Calculated properties

Crystal	Case	Method	Remark	Result
the transition state of the gas-phase protolysis MoH2Cp2 + N2H4 → MoH(NH2NH)Cp2 + H2	singlet path, step 1 of 2	ωB97X-D3(BJ)	-	internuclear distance R(H–H) of the bond created by the reaction 1.47 Å; MBO(H–H) for the bond made in the reaction 0.27
pristine TiN(100) against an amorphous SiO₂ surface carrying 4.1 OH groups per nm²	initial uptake of Mo(C6H6)2 after the inhibitor acetic acid (100 Pa; a layer with a one-molecule gap in each cell wherever it stays), gas-phase precursor at a pressure of 10 Pa	transition-state theory on optB88-vdW//r2SCAN+rVV10 (no better than guessing on published processes)	r2SCAN+rVV10 missed its lab check on sticking probabilities; first steps on ideal surfaces, not a film's selectivity; one patch of a glass that a learned potential made; the limits are for a further step that takes 1 s or no time; the slab has a lower form; this approach missed its lab check on selectivity; uptake on SiO2 is rough; uptake on TiN(100) is rough	lower limit of log10 of the uptake rate on TiN(100) over that on SiO₂ at 150 °C -17.0; upper bound of the log10 uptake-rate ratio of TiN(100) to SiO₂ at 150 °C 14.5